DFT results

According to r2SCAN, Rh2SrAs2(001) surface (I4/mmm) (terminated by half a layer of Sr, with As beneath) has a work function of 1.61 eV.

According to r²SCAN+rVV10, PdBa2As2(001) surface (C2/m) (Ba-terminated, with As and Pd beneath) has a work function of 2.68 eV.

At the r2SCAN level, Zn4MgY2(100) surface (C2/m) (terminated by half a layer of Mg, with Zn beneath) shows a work function of 3.73 eV.

According to r2SCAN, the (110) surface of Ca4MgAu (F-43m) (ending in 5 Ca over Au) has a work function of 2.91 eV.

At the r²SCAN+rVV10 level, the (10-11) surface of Y2BiSb (R-3m) (ending in half a plane of Bi over Y) shows a work function of 4.49 eV.

According to r2SCAN, dihafnium sulfide(0001) surface (P-3m1) (terminated by half a layer of S, with Hf beneath) has a work function of 4.88 eV.

At the r2SCAN level, the (001) surface of Pd5SnAs (P4/mmm) (ending in half a plane of As over 2 Pd) shows a work function of 5.28 eV.

According to r2SCAN, Sc5MgN6(110) surface (C2/m) (terminated by half a layer of Sc, with N, Sc, N and Sc beneath) has a work function of 3.52 eV.

At the r2SCAN level, the (001) surface of Pd2As (Cmc21) (ending in Pd over Pd and Pd) shows a work function of 4.54 eV.

According to r2SCAN, IrTiGe(101) surface (Pnma) (Ge-terminated, with Ti beneath) has a work function of 4.25 eV.

According to r2SCAN, CoFe5(0001) surface (P-3m1) (Fe-terminated, with Co beneath) has a work function of 4.11 eV.

At the r2SCAN level, Nb6SbTe(110) surface (Pm-3) (terminated by half a layer of SbTe, with 2 Nb beneath) shows a work function of 3.95 eV.

According to r2SCAN, PdV2C(10-14) surface (R-3m) (V-terminated, with PdC beneath) has a work function of 4.49 eV.

At the r2SCAN level, Ga3Zr2(111) surface (Fdd2) (terminated by 2 Ga, with Zr beneath) shows a work function of 4.46 eV.

According to r2SCAN, Ti4AlN3 MAX phase(10-11) surface (terminated by N (out of TiN), with N, Ti, Ti (out of TiN) and Ti beneath) has a work function of 4.47 eV.

According to r2SCAN, Mo4Zr9O3(10-10) surface (P63/mmc) (terminated by 2 Zr, with 2 Zr and 4 O beneath) has a work function of 3.46 eV.

According to r2SCAN, SnCrRh2(101) surface (I4/mmm) (Cr-terminated, with Rh beneath) has a work function of 3.72 eV.

According to r2SCAN, D88 Zr5Si3(10-10) surface (Zr-terminated, with Zr and Si beneath) has a work function of 3.49 eV.

According to r2SCAN, spinel Cr2CuSe4(100) surface (Cu-terminated, with Cr2Se4 beneath) has a work function of 5.48 eV.

At the r2SCAN level, the (110) surface of Ti8C4O3 (C2/m) (ending in half a plane of Ti over C2O, 4 Ti and C2O2) shows a work function of 3.31 eV.

At the r2SCAN level, Cr5Ba5O14(0001) surface (P-3m1) (terminated by BaO (out of BaO2), with Cr beneath) shows a work function of 1.83 eV.

According to r2SCAN, AuTa14S2(10-11) surface (R-3) (Ta-terminated, with Au beneath) has a work function of 4.09 eV.

According to r2SCAN, the (110) surface of L12 ZrPt3 (Pm-3m) (ending in half a plane of ZrPt over 2 Pt) has a work function of 4.40 eV.

At the r2SCAN level, RhZnMgO4(110) surface (Imma) (terminated by half a layer of Zn, with MgRhO4 beneath) shows a work function of 4.99 eV.